Computed values

GaP (F-43m), antiphase boundary on (110), after sliding sideways from the ideal structure, with 10×10²⁰ free holes per cm³ | PBEsol on r²SCAN geometries (remark: not checked against measurements) | fault energy 402 mJ/m²
SiC (P63mc, hexagonal), (0001) double Shockley stacking fault (6,2), 4H polytype, Zhdanov symbol read towards the Si-terminated face, in-plane biaxial strain of −2% (compressive) | r²SCAN (remark: not checked against measurements) | fault energy 20.9 mJ/m²
BN (P63mc, hexagonal), (11-20) IDB* | HSE06 on r²SCAN geometries (remark: not checked against measurements) | fault energy 901 mJ/m²
NiAl (Pm-3m), antiphase boundary on (110), with a shift of 1/2[1-11], after sliding sideways from the ideal structure, under 2% compressive biaxial strain in the plane | PBEsol on r²SCAN geometries (remark: the same calculation in r2SCAN missed its lab check) | fault energy 526 mJ/m²